Computed values

When BaY₂N₂ (I4/mmm) is calculated with SevenNet-l3i5 (machine-learned potential), the formation enthalpy is -0.96 eV/atom.
When HfZrSbP (P-6m2) is calculated with LDA, the formation enthalpy is -1.19 eV/atom.
We ran PBEsol on Ir₂AgRh₃Ni₂Al₈ (Amm2) and found that its formation enthalpy is -0.79 eV/atom.
We ran r²SCAN+D3(BJ)-ATM on Cd3N2 (P-3m1) and found that its formation enthalpy is 0.52 eV/atom. Measurements on Cd3N2 (Sc2O3 type, Ia-3) find a formation enthalpy of 38.6 kcal/mol (298 K).
We ran optB86b-vdW on TaSnSi₄CGe₅ (R3) (remark: doubtful: it includes the strain energy of another functional's geometry) and found that its formation enthalpy is 0.40 eV/atom.
We ran PBEsol on Zr₂CuAl (P4/mmm) and found that its formation enthalpy is -0.32 eV/atom.
We ran r²SCAN on BaPtTeS6 (P312) and found that its formation enthalpy is -0.55 eV/atom.
When Pd₃Ge (Pmmn) is calculated with PET-MAD-S 1.6 (machine-learned potential), the formation enthalpy is -0.35 eV/atom.
When WTiTe4 (Cmm2) is calculated with HSE06 (remark: doubtful: it includes the strain energy of another functional's geometry), the formation enthalpy is -0.36 eV/atom.
We ran r²SCAN on SnGe₂Pb₂ (Imm2) and found that its formation enthalpy is 0.18 eV/atom.
When Ta5RuGe2 (P-4m2) is calculated with r²SCAN+D3(BJ)-ATM, the formation enthalpy is -0.30 eV/atom.
When Y₂BiTe (Fd-3m) is calculated with PET-OMat-S (machine-learned potential), the formation enthalpy is -1.13 eV/atom.
We ran r²SCAN+rVV10 on MgSn₂Cl₆ (C2/m) and found that its formation enthalpy is -1.52 eV/atom.
We ran LDA on Hf₄NiAs (P4/mcc) (remark: doubtful: it includes the strain energy of another functional's geometry) and found that its formation enthalpy is -0.58 eV/atom.
We ran vdW-DF on Rb2ZrClBr5 (I4mm) and found that its formation enthalpy is -2.09 eV/atom.
When TiCo₈ (I4/mmm) is calculated with PBEsol, the formation enthalpy is -0.09 eV/atom.